## ZrO$_{2}$:Ho (18.8 cat%) in the monoclinic P21/c phase with compensating V_O on 4.69% of sites, stress-free, one quasi-random Zr26Ho6O61 cell
r²SCAN+rVV10 results
remark: not checked against measurements
shortest edge of the pseudocubic cell: 5.202 Å
middle edge of the pseudocubic cell: 5.236 Å
longest edge of the pseudocubic cell: 5.340 Å